When calcium lutetium telluride (CaLu₂Te₄) (R-3m) is calculated with r2SCAN+rVV10, the G is 19 GPa and the modulus of elasticity is 47 GPa. When C₆Hf₇Ta₂Te₃ (P6₃/mcm) is calculated with r2SCAN, the G is 114 GPa and the modulus of elasticity is 282 GPa. When lithium manganese oxide (Li₅Mn₁₁O₂₄) (C2/m) is calculated with r2SCAN+U, the G is 52 GPa and the modulus of elasticity is 130 GPa. When delafossite AgAlO2 (R-3m) is calculated with r2SCAN, the G is 63 GPa and the modulus of elasticity is 169 GPa. We ran r2SCAN on iron nickel germanide (FeNi₃Ge₄) (Pm) and found that its G is 64 GPa and its modulus of elasticity is 165 GPa. We ran r2SCAN on ZrOsIrAl (F-43m) and found that its G is 125 GPa and its modulus of elasticity is 317 GPa. We ran r2SCAN+rVV10 on Ga₂S₂Se₂Zn (C2) and found that its G is 30 GPa and its modulus of elasticity is 75 GPa. We ran r2SCAN on Mo₂S₂Se₄Si (P2₁/c) and found that its G is 14 GPa and its modulus of elasticity is 35 GPa.